Sn₃Ge₂Si₃ (Cm, no. 8) was studied in optB88-vdW (remark: doubtful: it includes the strain energy of another functional's geometry), where its excess enthalpy over a mechanical mixture of Cm Ge₅Si₃ and Cm Sn₅Si₃ equals 24.78 meV/atom.